Calculations on an N vacancy with added H near the interface of pseudomorphic Al0.25Ga0.75N on GaN(0001) (1.0 Å into the Al0.25Ga0.75N from interface 1, the Ga face, (0001), of GaN against Al0.25Ga0.75N) with HISS (remark: one site in one model; the passivant doesn't stay bonded at the defect; its depth differs with its charge; the same calculation in HSE06 missed its lab check) yield an E_t − E_v (+4/+2), GaN of 0.16 eV.
Calculations on Ge_Ga near the interface of the SiO2-capped polar faces of GaN (3.2 Å into the GaN from interface 1, the Ga face, (0001), of GaN against SiO2) with TASK (remark: one site in one model; the same calculation in HSE06 missed its lab check) yield an E_t − E_v (+1/0), GaN of 2.35 eV.
With TASK, we obtain for oxygen vacancy near the interface of (0001)-oriented GaN with Al2SiO5 (2.6 Å into the amorphous Al2SiO5 from interface 1, the Ga face, (0001), of GaN against Al2SiO5, at a site bonded to 2 Si) (remark: one site in one model; a nearby site is lower; a lower state of another sort isn't counted; includes a wider rearrangement of the stack; not converged with the cell's size; a lower structure may be missing; the same calculation in HSE06 missed its lab check) an E_t − E_v (+2/0), GaN of 1.86 eV.
With TASK, we obtain for C on Ga's site near the interface of Al2O3 on GaN(0001) (1.3 Å into the GaN from interface 1, the Ga face, (0001), of GaN against Al2O3) (remark: one site in one model; the same calculation in HSE06 missed its lab check) an E_t − E_v (+1/0), GaN of 2.34 eV.
Calculations on a missing aluminum atom near the interface of Al0.5Ga0.5N coherently grown on GaN(0001) (1.0 Å into the Al0.5Ga0.5N from interface 2, the N face, (000-1), of GaN against Al0.5Ga0.5N, at a site bonded to 4 N) with TASK (remark: one site in one model; one charge is only metastable; a broken-symmetry spin state; the same calculation in HSE06 missed its lab check) yield an E_t − E_v (+1/0), GaN of -0.05 eV.
With HSE, we obtain for an N vacancy plus H close to the interface between Si3N4 and a polar face of GaN (1.4 Å into the amorphous Si3N4 from interface 2, the N face, (000-1), of GaN against Si3N4) (remark: one site in one model; one charge is only metastable; the passivant doesn't stay bonded at the defect; its depth differs with its charge; this method missed its lab check) an E_t − E_v (+2/+1), GaN of 4.39 eV.
Calculations on oxygen vacancy near the interface of (0001)-oriented GaN with HfO2 (3.3 Å into the amorphous HfO2 from interface 1, the Ga face, (0001), of GaN against HfO2, at a site bonded to 4 Hf) with HSE (remark: one site in one model; one charge is only metastable; the defect moves or rebonds away from this site; a lower structure may be missing; this method missed its lab check) yield an E_t − E_v (+2/+1), GaN of 5.74 eV, a thermodynamic transition level (+2/+1), energy below the conduction band edge of GaN of -2.53 eV, a +2/+1 CTL referenced to the VBM of amorphous HfO2 of 6.63 eV and a trap level (+2/+1) below E_C of a-HfO2 of -1.07 eV.